Computed values

formula  symmetry  functional  calculated band-gap energy (incl. SOC) [eV]  measured
Hf2Zr7  P-62m, hexagonal  DFT (r2SCAN)  0.00  -
LaSbP2  Cm  DFT (r2SCAN)  0.00  -
Y3SiTe2  C2/c, monoclinic  hybrid DFT (HSE06)  0.00  -
La2Ir9B6  P6/mmm  DFT (r2SCAN)  0.00  -
La3Bi13Ti12O48  P1  hybrid DFT (HSE06)  3.55  -
Ti4CuSnC2  P-6m2, hexagonal  DFT (r2SCAN)  0.00  -
HfRhZn3  P21/m  DFT (r2SCAN)  0.00  -
Y2Ir7B3  P6/mmm, hexagonal  DFT (r2SCAN)  0.00  -
CoTaTe5  Cmcm, orthorhombic  hybrid DFT (HSE06)  0.00  -
HfRh4In3  I4/mmm, tetragonal  DFT (r2SCAN)  0.00  -
TaSbS4  P2/m  hybrid DFT (HSE06)  0.00  -
LaSnOSe2  P4/nmm, tetragonal  hybrid DFT (HSE06)  0.00  -
La3Rh2Au2Ge4  Immm  DFT (r2SCAN)  0.00  -
Ca2Ir4GeAs3  P-4m2, tetragonal  DFT (r2SCAN)  0.00  -
CuInS2  R3m, rhombohedral  hybrid DFT (HSE06)  0.00  CuInS2 (chalcopyrite, I-42d): band gap 1.53 eV
Sr2IrZn3Ga4  P-4m2, tetragonal  DFT (r2SCAN)  0.00  -